Calculated properties

crystal	symmetry	theory	result
cesium rubidium iridium oxide Cs2RbIrO4	I-4m2	r2SCAN meta-GGA	maximum integrated spin magnetization within an atomic sphere 0.67 Bohr magnetons
Rb2B2Se7	C2/c	r2SCAN+rVV10	density of states effective mass for electrons 2.5 m_0; effective density of states in the conduction band at 300 K 9.7e+19 cm⁻³; E_CB2 − E_CB1 0.09 eV; effective mass of a hole (m*h) 2.3 m_0; hole DOS mass mdh 3.1 m_0; Nv at 300 K 1.4e+20 cm⁻³
Cs3BaGe2Br9	P-3m1	r2SCAN+rVV10	Ge 4p orbital occupancy per atom 1.7; Br 4p orbital occupancy per atom 5.6; occupied Br 4p band centre relative to the VBM -2.52 eV
cesium strontium plutonium oxide Cs2SrPu3O12	R-3m	r2SCAN meta-GGA	conduction-band effective mass 8.20 m_0